Au₅Sn (P1̄) | DFT (PBEsol) | density of states N(E) averaged over approximately E_F ± 0.4 eV: 0.326 states/eV per atom | maximum zone-centre vibrational frequency of the computational cell: 133.4 cm-1
CdZnGe (Cmcm) | DFT (LDA) (remark: doubtful: this method may have relaxed the cell to another structure than the given one) | V/N: 20 Å3/atom